Computed values

| Crystal | Symmetry | Case | Functional | Remark | ⁶⁹Ga isotropic hyperfine coupling [MHz] | ⁶⁹Ga anisotropic hyperfine parameter b (A∥ = a + 2b) [MHz] |
|---|---|---|---|---|---|---|
| β-Ga2O3 | - | substitutional nitrogen impurity at the oxygen site (N_O), charge 0, spin 1/2, on the O site with 3 Ga at a mean 1.87 Å, about Cs symmetry, nucleus: Ga with 5 O at 1.95 to 2.11 Å and 1 N at 1.96 Å, 1.96 Å from the atom with the most spin | r2SCAN on HSE06 geometries | the isotropic part lacks core polarization; in a test radical the isotropic part was over 25% off the all-electron value | -116 | 2.05 |
| InGaZnO4 | No. 10 | substitutional antimony impurity at the gallium site (Sb_Ga), Ga and Zn ordered in rows, charge +1, spin 1/2, about Cs symmetry, nucleus: Ga with 4 O at 1.87 to 1.91 Å, 3.28 Å from the atom with the most spin | r2SCAN on HSE06 geometries | this charge is never the stable one; the isotropic part lacks core polarization; in a test radical the isotropic part was over 25% off the all-electron value | 54.6 | 1.28 |
| hexagonal GaN | - | fluorine–vacancy complex (F_i–v_Ga), charge +1, spin 3/2, about C3v symmetry, nucleus: Ga with 4 N at 1.93 to 1.94 Å, 1.93 Å from the atom with the most spin, mean of 3 alike | r2SCAN on HSE06 geometries | a state with opposed spins is lower; the ground state is unsure; the isotropic part lacks core polarization; in a test radical the isotropic part was over 25% off the all-electron value | -35.4 | 1.22 |
| Si-I | - | gallium–aluminum complex (Ga_Si–Al_Si), charge -1, spin 1/2, about C3v symmetry, nucleus: Ga with 3 Si at 2.37 Å and 1 Al at 2.60 Å, part of the defect and with the most spin | r2SCAN on HSE06 geometries | the isotropic part lacks core polarization; in a test radical the isotropic part was over 25% off the all-electron value | -26.8 | 85.3 |
| zinc-blende GaAs | F-43m | vacancy of As next to interstitial H, charge -1, spin 1/2, about C1 symmetry, nucleus: Ga with 4 As at 2.45 to 2.46 Å, 4.13 Å from the atom with the most spin | r2SCAN on HSE06 geometries | this charge is never the stable one; the isotropic part lacks core polarization; in a test radical the isotropic part was over 25% off the all-electron value | 139 | 7.02 |